compound	case	method	remark	Zr 3d5/2 core-level shift with respect to the substrate line [eV]
bare, unpassivated (-111) surface of the monoclinic polymorph of ZrO2	surface Zr atom (bonded to 6 O and H; 1.1 Å below the adsorbate-free surface's top heavy atom) beside intact adsorbed SiH3(NiPr2), adsorbed at a surface density of 0.75 × 10¹⁴ per cm²	HSE06 ΔSCF on r2SCAN+rVV10 geometries	its lab check passed, but had no case like this; less sure for a transition metal in a compound	0.03